DFT results

MS-PBEl predicts that Au4In7Cu [P-43m] has an electronic DOS in a window of about ±0.4 eV centered on the Fermi energy of 0.373 states/eV per atom.
r2SCAN+rVV10 gives orthorhombic V₂Cr₂Mo [Amm2, #38] an electronic DOS in a window of about ±0.4 eV centered on the Fermi energy of 0.717 states/eV per atom and an enthalpy of mixing ΔH_mix from the I4/mmm end members V₂Cr₃ and V₂Mo₃ of 37.11 meV per atom.
vdW-DF2 predicts that MgZr3 [Fmmm] has an electronic DOS in a window of about ±0.4 eV centered on the Fermi energy of 1.091 states/eV per atom.
vdW-DF-cx gives triclinic HfSnSe₄ [P1̄, #2] an electronic DOS in a window of about ±0.4 eV centered on the Fermi energy of 0.294 states/eV per atom.
HSE06 gives monoclinic Ni₂AuZn [C2/m, #12] (remark: doubtful: the cell isn't fully relaxed) an electronic DOS in a window of about ±0.4 eV centered on the Fermi energy of 0.280 states/eV per atom, a spin polarisation near the Fermi level of -19.87 % and a largest atomic spin magnetic moment of 0.843 μ_B.
LDA gives B2 LiPd an electronic DOS in a window of about ±0.4 eV centered on the Fermi energy of 0.341 states/eV per atom.
LDA predicts that Mn5Fe3N2 [I4/mmm] has an electronic DOS in a window of about ±0.4 eV centered on the Fermi energy of 0.921 states/eV per atom, a spin polarisation near the Fermi level of -14.01 % and a largest atomic spin magnetic moment of 2.966 μ_B.
r2SCAN-L predicts that monoclinic Ru₄CuPtAl₆ [C2/m, #12] has an electronic DOS in a window of about ±0.4 eV centered on the Fermi energy of 0.207 states/eV per atom.